Simulation summary

Compound; Symmetry; Case; experimental value; Theory; Remark; Result
HfNbC₂ (hafnium niobium carbide); R-3m; (10-14) face; -; r2SCAN; -; meta-GGA (r2SCAN) adsorption energy for *H -0.04 eV
Pt₂PdSi (platinum palladium silicide); Cmcm; (110) face; -; r2SCAN; -; E_vac − E_F 4.96 eV
Mg₃N₂ (magnesium nitride); Ia-3; -; -; the study of doping limits (r2SCAN, against HSE06's band edges); -; "n-type doping limit (E_CBM − E_F) -1.40 eV; p-type doping limit relative to the valence band maximum 0.86 eV; lesser of the p-type doping limit above E_V and the n-type doping limit below E_C -1.40 eV"
ZnO; F-43m; -; band gap 3.27 eV (zinc blende); HSE06; -; calculated direct gap E_g^dir 2.40 eV
monazite HoPO₄(130); -; -; -; r2SCAN; -; surface energy 0.81 J/m^2
hcp La(10-11); -; -; -; r2SCAN; -; surface energy 0.75 J/m^2
BaPt₂SnBi intermetallic; P2₁/m; (103) face; -; r2SCAN+rVV10; -; E_vac − E_F 3.71 eV
TiP-type HfAs; -; -; -; r2SCAN; -; E_f -1.15 eV/atom
TiV₄W intermetallic; F-43m; -; -; r2SCAN; -; average volume per atom 14.3 Å3/atom
SmNiIn; P-62m; -; -; r2SCAN; 4f levels left out; calculated VBM–CBM gap 0.00 eV
AgPd₈Se₁₅ (silver palladium selenide); R3; -; -; r2SCAN+rVV10; -; "crystal density 7.51 g/cm³; energy above the lowest-energy combination of other phases 56 meV per atom; cohesive energy E_c 3.57 eV/atom; N(E_F) 0.49 per eV per atom"
Chevrel Mo₃Se₄(10-11); -; -; -; RPBE; -; E_vac − E_F 5.10 eV